First-principles data

We ran r²SCAN on substitutional S on the Ni sublattice at the Σ9 (221)/[1-10] STGB in CsCl-type NiAl (substituting for Ni 2.7 Å from the boundary plane, one solute atom per 0.74 nm²) (remark: not checked against measurements) and found that its segregation energy E_seg (zero: solute substituting in bulk NiAl, negative: bound) is -0.92 eV.